Computed values

Task: estimate the HSE06 on r2SCAN+rVV10 geometries result for a free-standing (011) film of 8 cation layers cut from polar orthorhombic (Pca21) ZrO2 (polar axis c, with 1 × (F⁻ added on the positive face and O replaced by F on the negative face) per 38 Å² cell) (remark: not checked against measurements; the bare film is only metastable).
Answer: energy change from the bare film (per pair of charges put on the faces, taking up HF and giving off H2O, negative if favorable) -3.542 eV and change in ionisation energy from the bare film (from the bulk band edge, mean of both faces) 1.38 eV

Task: estimate the r2SCAN ΔSCF on r2SCAN+rVV10 geometries result for a C atom (bonded to 2 H and 2 C; one of 2 alike) of intact adsorbed Ru(EtCp)2 on bare Ge(100), with buckled dimers (p(2×2)) (coverage 0.78 per nm²) (remark: its lab check passed, but had no case like this; partly dissociated, with a bond stretched by over 18%).
Answer: core-level C 1s binding energy (from the vacuum level of the adsorbate-free surface, calibrated to one measured line) 290.13 eV

Q: What does rev-vdW-DF2 give for the band of the O-H stretch of OH bonded to two Al (the lower in wavenumber of 2 such; one mode per cell) at the reacting site before the step O-H* + RuCp2 → O-Ru(C5H5)* + CpH on hydroxylated α-Al2O3(0001), with 15.3 bridging OH per nm² (1.4 nm² cell) (remark: not checked against measurements)?
A: The infrared intensity (per cell, field normal to the surface) is 6.3 km/mol.

Task: estimate the binary-encounter-Bethe (BEB) theory on G0W0 levels//ωB97X-D3(BJ) result for gaseous HfCpMe (name: (cyclopentadienyl)(methyl)hafnium) (remark: not checked against measurements; spin-contaminated).
Answer: electron-impact ionization rate coefficient (Maxwellian electrons, kT = 2 eV) 2.7e-15 m³/s, electron-impact ionization rate coefficient (Maxwellian electrons, kT = 3 eV) 1.2e-14 m³/s, electron-impact ionization rate coefficient (Maxwellian electrons, kT = 5 eV) 5.1e-14 m³/s and electron-impact ionization rate coefficient (Maxwellian electrons, kT = 10 eV) 2e-13 m³/s

Q: What does r2SCAN molecular dynamics give for the recoil ejection of O from the surface of Ru(0001), with a quarter layer of O in hcp hollows (2×2) (25° off-normal (outward) kick at a random open azimuth on the outermost O atom, 3-fold O-Ru bonded to the surface, 1.01 nm² surface cell at 0 K) (remark: this method missed its lab check on differences between elements' cohesive energies; a weaker kick sends it skimming sideways, and might free it in the end)?
A: The threshold recoil energy is 7.42 eV and the ratio of the threshold recoil energy to the frozen-atom removal energy is 1.24.

Task: estimate the HISS result for complex of one oxygen vacancy and 2 hydrogen atoms near the m-HfO₂(001)/a-SiO₂ interface (0.2 Å from interface 1 in m-HfO₂) (remark: one site in one model; not checked against measurements).
Answer: binding energy (positive if bound) relative to 2 free H atoms (charge 0 before and after) 5.61 eV, binding energy (positive if bound) relative to 2 free H atoms (charge -1 before and after) 5.58 eV, binding energy (positive if bound) relative to 2 free H atoms (charge -2 before and after) 6.26 eV and binding energy (positive if bound) relative to 2 free H atoms (Fermi level at the CBM of monoclinic HfO2) 6.26 eV

Task: estimate the r2SCAN ΔSCF on HSE06 geometries result for a Zn atom (bonded to 3 O at 1.84 to 1.99 Å; 4.0 Å from the defect's centre; 0.4 Å into the amorphous InGaZnO4 from the interface) at N on O's site with added H (charge +5; spin moment 1 μB; 3.7 Å into the amorphous InGaZnO4 from the interface) in a stack of a-Al₂O₃-coated a-InGaZnO₄ (remark: atoms' shifts narrowly missed their lab check; one small model of the interface; the mean of any spin-split line; includes a wider rearrangement of the stack; an unsure alignment; atoms move off their sites).
Answer: core-level Zn 2p binding-energy shift (relative to the mean line inside the amorphous InGaZnO4 without the defect) 1.72 eV

Task: estimate the harmonic transition-state theory on rev-vdW-DF2 result for the surface reaction Si(CH₃)₃(OC(CF₃)(CHC(CF₃)(O)))(ads) → Si(CH₃)₂(OC(CF₃)(CHC(CF₃)(O)))(ads) + CH₃(ads) on Cu(111) (remark: this method missed its lab check on barriers).
Answer: log10 of the forward rate constant in s⁻¹ (200 °C) -5.3, log10 of the forward rate constant in s⁻¹ (300 °C) -2.2, log10 of the forward rate constant in s⁻¹ (400 °C) 0.1, log10 of the backward rate constant in s⁻¹ (300 °C, per site at unit coverages) 3.1 and log10 of the reaction probability per collision from the gas (300 °C) -14.9

Task: estimate the r2SCAN result for an O atom (bonded to 2 In and 2 Zn at 2.00 to 2.37 Å) in amorphous oxide with a metal composition of In:Ga:Zn = 1:1:4 (quenched sample no. 6, free of defects) (remark: such values missed their lab check; a learned potential made the glass).
Answer: quadrupole coupling C_Q of ¹⁷O 2.77 MHz and field-gradient asymmetry η 0.47

Task: estimate the r2SCAN+rVV10 result for m-phase ZrO₂ (P21/c) containing lanthanum at 6.25% and molybdenum at 3.12% of all cations (σ = 0, single SQS configuration, Zr₂₉La₂MoO₆₄).
Answer: mean bond length of Mo 1.934 Å

Task: estimate the r2SCAN molecular dynamics result for one impact of a neutral 25 eV Ne atom on clean (110) surface of tungsten (launched straight down at a 0 K slab, toward a spot 0.1 Å from the highest W atom, on a line 0.10 Å from a top W and 1.48 Å from another W 2.1 Å below the top) (remark: not checked against measurements; one trajectory, not a mean).
Answer: number of the slab's bonds left broken 0.00

Q: What does optB86b-vdW on r2SCAN geometries give for Ge on Si's site in TiSi in Pnma (rich limits set by the pure elements or spontaneous vacancies, ignoring other compounds) (remark: not checked against measurements)?
A: The solution energy (Ti-rich, Ge from bulk Ge) is -1.19 eV and the solution energy (Si-rich, Ge from bulk Ge) is 0.36 eV.

Q: What does DD-PBE0 on HSE06 geometries give for hafnium-site lanthanum neighboring a hydrogen interstitial defect in ordered Hf₀.₅Zr₀.₅O₂ in Pc, No. 7 (polar orthorhombic phase, Hf and Zr in alternate (001) planes, charge +1, spin 1/2, about C1 symmetry, nucleus: Zr with 7 O at 2.01 to 2.35 Å, 2.11 Å from the atom with the most spin) (remark: a lower, rearranged state exists; the isotropic part lacks core polarization)?
A: The axial ⁹¹Zr hyperfine coupling b (A∥ = a + 2b) is 0.84 MHz.

Q: What does r2SCAN give for an O atom (bonded to 1 In, 1 Ga and 2 Zn; 2.98 Å from the defect) at an O vacancy (charge 0; the missing O was bonded to 4 Zn; nearest metals Zn at 1.6 Å, Zn at 1.6 Å, Zn at 1.7 Å, Zn at 2.1 Å and Ga at 3.5 Å) in amorphous In-Ga-Zn oxide (In:Ga:Zn = 5:1:6) (remark: not checked against measurements; a learned potential made the glass; with the core hole its sign may differ)?
A: The initial-state O 1s binding-energy shift (relative to its element's mean in the defect-free film) is 0.16 eV and the initial-state O 1s binding-energy shift (relative to the same atom without the defect) is -0.29 eV.

Task: estimate the optB86b-vdW on r2SCAN geometries result for vacancy-mediated migration of magnesium in cubic HfC in Fm3̄m, No. 225 (Hf sublattice, paired with V_Hf, rich limits at the elemental references or the onset of spontaneous vacancy formation, other compounds not considered) (remark: the same calculation in r2SCAN missed its lab check; a lower path may be missing; diffusion in real samples may be far faster).
Answer: activation energy of diffusion with equilibrium vacancies (Hf-rich) 11.73 eV and activation energy of diffusion with equilibrium vacancies (C-rich) 10.31 eV

Q: What does r2SCAN give for a Ga atom (bonded to 4 O; 3.88 Å from the defect) at an O vacancy with one H 2.6 Å away (charge -1; as H on metal; the missing O was bonded to 3 In; the metals nearest to the vacant site are In at 1.5 Å, In at 2.0 Å, In at 2.3 Å, Ga at 3.1 Å and Zn at 3.2 Å) in amorphous oxide with a metal composition of In:Ga:Zn = 2:3:1 (remark: such values missed their lab check; a learned potential made the glass; metals trap two of the electrons, and in HSE06 such forms are almost never as stable as charge +1)?
A: The quadrupole coupling C_Q of ⁷¹Ga is 16.1 MHz and the field-gradient asymmetry η is 0.76.

Q: What does r2SCAN+rVV10 give for a free-standing (0001) film of 6 cation layers cut from wurtzite (P63mc) ZnO (2×2 cell, with 1 × (NH2⁻ added on the positive face and H⁺ added on the negative face) per 36 Å² cell) (remark: not checked against measurements)?
A: The effective coordination number in cation layer 1 (counted from the polarization's positive face) is 3.5, the effective coordination number in cation layer 2 (counted from the polarization's positive face) is 3.8, the effective coordination number in cation layer 3 (counted from the polarization's positive face) is 3.8, the effective coordination number in cation layer 4 (counted from the polarization's positive face) is 3.8, the effective coordination number in cation layer 5 (counted from the polarization's positive face) is 3.8 and the effective coordination number in cation layer 6 (counted from the polarization's positive face) is 3.7.

Q: What does binary-encounter-Bethe (BEB) theory on G0W0 levels//ωB97X-D3(BJ) give for gaseous GaCl3(SMe2) (name: trichloro(dimethyl sulfide)gallium) (remark: this method missed its lab check)?
A: The peak total electron-impact ionization cross section is 22.4 Å².

Task: estimate the r2SCAN result for iridium-site zirconium in cubic AlIr in Pm3̄m, No. 221 (remark: a structure wasn't relaxed in its final electronic state).
Answer: Bader charge of Zr 0.94 e, magnetic moment of Zr 0.95 μB, relaxation volume 10.3 Å³, shortest Zr-Al distance 2.70 Å and shortest Zr-Ir distance 2.99 Å

Q: What does rev-vdW-DF2 give for the splitting of adsorbed SiBr₂I into adsorbed SiBr₂ and one iodine adatom on the silicon-terminated (210) face of HfSi (axis lengths b < c < a)?
A: The Si-I distance in the transition state (breaking bond) is 3.17 Å, the magnitude of the transition state's imaginary frequency (rigid slab) is 61 cm-1, the net Bader charge on the adsorbate in the transition state is -0.86 e and the zero-point correction to the forward barrier is -0.01 eV.

Task: estimate the r2SCAN result for amorphous Ta₅₀C₂₅N₂₅ with one Ta atom replaced by Hf (mean of the per-site values) (remark: not checked against measurements; a learned potential made the glass; sites were chosen for an easy hop of the host's atom).
Answer: binding energy to a neighbouring Ta vacancy (positive if they attract) 0.22 eV, barrier to hop into a neighbouring Ta vacancy 0.73 eV and activation energy of the vacancy hop relative to Ta's own (barrier difference less binding) -0.83 eV

Q: What does HSE06 give for O on Se's site next to P on Se's site in 2H-WSe2 in P63/mmc (2H polytype, at the measured lattice, charge -1, C3v symmetry)?
A: The mean distance from O to 3 W neighbours (for the defect's O) is 2.062 Å and the mean distance from P to 3 W neighbours (for the defect's P) is 2.431 Å.

Q: What does HISS give for H interstitial in an amorphous In-Hf mixed oxide (In:Hf = 5:1 by moles of metal) (remark: a learned potential made the glass; not checked against measurements; only 7 of 18 sites gave a value; in r2SCAN it would probably ionise first at some sites; a larger cell would probably lower r2SCAN's barrier at some sites)?
A: The standard deviation over sites of the lowest single-hop barrier (charge -1, from H on metal to a hydroxyl) is 0.32 eV.

Q: What does HSE06 on r2SCAN geometries give for Zn2SnO4 (P4122) with Ta on 6.25% of the Zn sites (1.5×10²¹ cm⁻³) (periodic array of neutral dopants, site beside 6 O, at the undoped r2SCAN lattice, site symmetry 1, no spin-orbit coupling) (remark: not checked against measurements)?
A: The computed mean energy of the second-lowest minority-spin impurity band in the gap (above the valence band edge) is 2.47 eV, the computed bottom of the second-lowest minority-spin impurity band in the gap (above the valence band edge) is 2.13 eV, the computed top of the second-lowest minority-spin impurity band in the gap (above the valence band edge) is 2.56 eV, the filling of the second-lowest minority-spin impurity band in the gap is 100 %, the share on Ta of the second-lowest minority-spin impurity band in the gap is 6 % and the share on Ta's neighbors of the second-lowest minority-spin impurity band in the gap is 28 %.